First-principles data

HSE06 predicts that MnGe3I8 in R-3m has a calculated band gap of 2.86 eV.
r2SCAN+rVV10 predicts that the rubidium lanthanum plutonium sulfide Rb₃LaPu₂S₆ in C2/m has an electron effective mass of 12.00 electron masses.
r²SCAN predicts that Rh₆LaGe₃Si in P6̄m2 has a resistivity times mean free path along worst axis of 23.0 ×10⁻¹⁶ Ω m².
r²SCAN predicts that the Mössbauer signal from 121Sb nuclei in IrSbTe in Pca2₁ has an isomer shift against InSb (Sb) of 0.32 mm/s, a quadrupole coupling (Sb) of -13.75 mm/s, a field gradient Vzz (Sb) of 31.4 ×10²¹ V/m² and a field gradient's asymmetry (Sb) of 0.01.
r2SCAN+rVV10 gives GaAgI₂Br₂ in P1 an electron density of states mass of 0.45 m_e, an effective density of conduction states at 300 K of 7.5e+18 per cm³, a distance to the next conduction band of 1.44 eV, a hole mass of 2.0 m_e, a hole density of states mass of 3.2 m_e and an effective density of valence states at 300 K of 1.4e+20 per cm³.
r²SCAN gives Cu4Au3Al2 in P-1 an interband ε2 (0.5 eV) of 116, an interband ε2 (0.75 eV) of 49, an interband ε2 (1 eV) of 27, an interband ε2 (1.25 eV) of 16, an interband ε2 (1.5 eV) of 12 and an interband ε2 (2 eV) of 8.7.
r2SCAN+rVV10 gives NaIBr in C2/m an electron effective mass of 0.92 electron masses.
r²SCAN predicts that the Zr-Ru-Ir compound Zr₆Ru₅Ir in Immm has a nearest neighbours (Zr–Ru) of 2.82 Å and a nearest neighbours (Zr–Ir) of 2.84 Å.